crystal	space group	system	functional	remark	result
Si (silicon)	-	In substitutional neighboring a Se substitutional ($\mathrm{In_{Si}}$–$\mathrm{Se_{Si}}$), charge 0, spin 1/2, about C3v symmetry, nucleus: Si with 4 Si at 2.35 to 2.36 Å, 3.86 Å from the atom with the most spin, mean of 3 alike	HSE06	probably depends on the cell's size; the isotropic part lacks core polarization	isotropic ²⁹Si hyperfine coupling a -13.5 MHz; axial ²⁹Si hyperfine coupling b (A∥ = a + 2b) -0.69 MHz
TiSi$_2$ (titanium disilicide)	Fddd	C54 structure, axes b < a < c, in hydrostatic tension	PBEsol	-	hydrostatic tensile stress (at 0.8% mean linear strain) 3.42 GPa; hydrostatic tensile stress (at 2% mean linear strain) 7.88 GPa; hydrostatic tensile stress (at 4% mean linear strain) 13.7 GPa; hydrostatic tensile stress (at 6% mean linear strain) 17.9 GPa; hydrostatic tensile stress (at 8% mean linear strain) 20.8 GPa